{"compound": "Ga4HgSb4Te", "space_group": "No. 160", "system": "(11-20) slab, 4.4-Å-thick slab", "method": "optPBE-vdW", "ionization potential [eV]": 5.05}
{"compound": "cerium nickel phosphide CeNi2P2", "space_group": "No. 139", "system": "(100) slab, 3.9-Å-thick slab", "method": "PBEsol+SOC", "net moment [μB per atom]": 0.21}
{"compound": "intermetallic Pt2In3", "space_group": "No. 164", "system": "Au_Pt, sublattice concentration 1/18", "method": "r2SCAN meta-GGA", "substitution energy [eV]": 0.97}
{"compound": "intermetallic Sr2CaAu2", "space_group": "No. 127", "method": "r2SCAN meta-GGA", "density of states within about 0.4 eV of the Fermi level [states/eV per atom]": 0.565}
{"compound": "tetragonal NbYO4", "system": "(001) slab, 8.2-Å-thick slab", "method": "SCAN+rVV10", "electron affinity [eV]": 3.37}
{"compound": "potassium silver fluoride KAgF4", "space_group": "No. 140", "system": "Vac_K⁰, calculated in a cell of 24 atoms", "method": "DFT (PBEsol)", "calculated widest gap near the Fermi level [eV]": 1.809, "calculated gap between filled and empty levels [eV]": 0.000}
{"compound": "CdHg2SSe2", "space_group": "Cmc21", "system": "(100) surface, 6.4 Å film", "method": "HSE06 hybrid DFT", "calculated smallest direct gap [eV]": 2.312}
{"compound": "intermetallic NiPt2Ag5", "space_group": "No. 65", "method": "HSE06 hybrid DFT", "volume [Å³ per atom]": 16.2}
{"compound": "intermetallic Cr3Pd7", "space_group": "No. 12", "method": "PET-OMat-S (machine-learned potential)", "remark": "not the ground state", "shear modulus (Hill average) [GPa]": 63.60, "Young's modulus (Hill average) [GPa]": 165.2, "Poisson's ratio (Hill average)": 0.299, "longitudinal speed of sound in a polycrystal [km/s]": 4.700, "transverse speed of sound in a polycrystal [km/s]": 2.518, "elastic Debye temperature [K]": 340.1}
{"compound": "gallium aluminum telluride GaAlTe3", "space_group": "No. 9", "system": "(010) slab, 18.9-Å-thick slab", "method": "DFT (PBEsol)", "electron affinity [eV]": 4.28}
{"compound": "intermetallic PtAl3", "space_group": "No. 62", "system": "(100) slab, 3.4-Å-thick slab", "method": "HSE06 hybrid DFT", "work function [eV]": 4.64}
{"compound": "BaI2O6", "space_group": "No. 15", "system": "N_O (site 3 of 3), sublattice concentration 1/24", "method": "r2SCAN meta-GGA", "net spin moment of the cell [μB]": 1, "largest spin moment on one atom [μB]": 0.686}